First-principles data

crystal	space group	functional	result
monoclinic BeMnSi₂O₆	C2/c	DFT-HSE06	calculated E_g^dir 5.08 eV
monoclinic Sr₂PaVS₆	P2₁/c	DFT-HSE06	calculated E_g^dir 1.87 eV; calculated energy gap including spin-orbit interaction 1.81 eV